D513 Ni2Al3(11-20) with one adsorbed N atom per cell, 135 Å² surface cell; r2SCAN (remark: not checked against measurements); share of surface-reflected electrons that conserve k∥: 0.74; fraction of electrons reflected into a different band: 0.26